Within DFT (r2SCAN), Y3BO6 [Cmc2_1] is found to have a calculated least direct gap slope with log volume of 1.01 eV and a hydrostatic bulk modulus of 146 GPa.